Ta10SeS3 (space group P4mm)
functional: r²SCAN+rVV10
remark: metallic, and in good metals electrons carry most of the heat
bulk over shear modulus: 1.83
longitudinal sound speed: 3.70 km/s
transverse sound speed: 2.08 km/s
mean sound speed: 2.31 km/s
Debye temperature: 266 K
minimum lattice thermal conductivity: 0.65 W/(m K)

HfZnGa (space group P-6m2)
functional: r²SCAN
remark: metallic, and in good metals electrons carry most of the heat
bulk over shear modulus: 1.49
longitudinal sound speed: 4.81 km/s
transverse sound speed: 2.86 km/s
mean sound speed: 3.17 km/s
Debye temperature: 370 K
minimum lattice thermal conductivity: 0.90 W/(m K)

lanthanum aluminium oxide (LaAlO₃) (space group No. 2)
functional: r²SCAN
bulk over shear modulus: 2.37
longitudinal sound speed: 5.79 km/s
transverse sound speed: 3.01 km/s
mean sound speed: 3.37 km/s
Debye temperature: 417 K
minimum lattice thermal conductivity: 1.1 W/(m K)

half-Heusler DyNiBi
functional: r²SCAN
bulk over shear modulus: 1.61
longitudinal sound speed: 3.91 km/s
transverse sound speed: 2.28 km/s
mean sound speed: 2.53 km/s
Debye temperature: 269 K
minimum lattice thermal conductivity: 0.60 W/(m K)

LaRuGa₄ (space group No. 51)
functional: r²SCAN
remark: metallic, and in good metals electrons carry most of the heat
bulk over shear modulus: 1.90
longitudinal sound speed: 4.61 km/s
transverse sound speed: 2.56 km/s
mean sound speed: 2.85 km/s
Debye temperature: 318 K
minimum lattice thermal conductivity: 0.76 W/(m K)

anti-ThCr2Si2-type Dy₂BiO₂
functional: r²SCAN
remark: metallic, and in good metals electrons carry most of the heat
bulk over shear modulus: 2.09
longitudinal sound speed: 3.70 km/s
transverse sound speed: 2.00 km/s
mean sound speed: 2.23 km/s
Debye temperature: 244 K
minimum lattice thermal conductivity: 0.58 W/(m K)

CsLuS₂ (space group No. 194)
functional: r²SCAN+rVV10
bulk over shear modulus: 1.62
longitudinal sound speed: 4.01 km/s
transverse sound speed: 2.33 km/s
mean sound speed: 2.59 km/s
Debye temperature: 256 K
minimum lattice thermal conductivity: 0.53 W/(m K)

BaSr₂Pt₇B₂ (space group No. 166)
functional: r²SCAN
remark: metallic, and in good metals electrons carry most of the heat
bulk over shear modulus: 2.29
longitudinal sound speed: 4.00 km/s
transverse sound speed: 2.10 km/s
mean sound speed: 2.35 km/s
Debye temperature: 268 K
minimum lattice thermal conductivity: 0.67 W/(m K)

Ca2ScZrSb4 (space group P2/m)
functional: r²SCAN+rVV10
remark: metallic, and in good metals electrons carry most of the heat
bulk over shear modulus: 2.11
longitudinal sound speed: 4.24 km/s
transverse sound speed: 2.28 km/s
mean sound speed: 2.55 km/s
Debye temperature: 249 K
minimum lattice thermal conductivity: 0.53 W/(m K)

Ba3Zn4Sn2 (space group C2/m)
functional: r²SCAN
remark: metallic, and in good metals electrons carry most of the heat
bulk over shear modulus: 1.74
longitudinal sound speed: 3.43 km/s
transverse sound speed: 1.96 km/s
mean sound speed: 2.17 km/s
Debye temperature: 207 K
minimum lattice thermal conductivity: 0.42 W/(m K)

YAgZn (space group No. 194)
functional: r²SCAN
remark: metallic, and in good metals electrons carry most of the heat
bulk over shear modulus: 3.39
longitudinal sound speed: 3.76 km/s
transverse sound speed: 1.73 km/s
mean sound speed: 1.95 km/s
Debye temperature: 210 K
minimum lattice thermal conductivity: 0.53 W/(m K)

LaMgPtZn2 (space group Imm2)
functional: r²SCAN
remark: metallic, and in good metals electrons carry most of the heat
bulk over shear modulus: 3.03
longitudinal sound speed: 3.71 km/s
transverse sound speed: 1.78 km/s
mean sound speed: 2.00 km/s
Debye temperature: 217 K
minimum lattice thermal conductivity: 0.54 W/(m K)

CrNbSe4 (space group P2/m)
functional: r²SCAN+rVV10
remark: metallic, and in good metals electrons carry most of the heat
bulk over shear modulus: 1.81
longitudinal sound speed: 3.24 km/s
transverse sound speed: 1.83 km/s
mean sound speed: 2.03 km/s
Debye temperature: 215 K
minimum lattice thermal conductivity: 0.48 W/(m K)

BaSm₂Ti₃O₁₀ (space group No. 63)
functional: r²SCAN
bulk over shear modulus: 2.10
longitudinal sound speed: 6.37 km/s
transverse sound speed: 3.44 km/s
mean sound speed: 3.84 km/s
Debye temperature: 486 K
minimum lattice thermal conductivity: 1.3 W/(m K)

Ba₂PtAu₂ (space group No. 12)
functional: r²SCAN
remark: metallic, and in good metals electrons carry most of the heat
bulk over shear modulus: 2.73
longitudinal sound speed: 2.64 km/s
transverse sound speed: 1.31 km/s
mean sound speed: 1.47 km/s
Debye temperature: 141 K
minimum lattice thermal conductivity: 0.30 W/(m K)

SrAu₂In₅ (space group No. 71)
functional: r²SCAN
remark: metallic, and in good metals electrons carry most of the heat
bulk over shear modulus: 2.58
longitudinal sound speed: 3.19 km/s
transverse sound speed: 1.61 km/s
mean sound speed: 1.81 km/s
Debye temperature: 185 K
minimum lattice thermal conductivity: 0.42 W/(m K)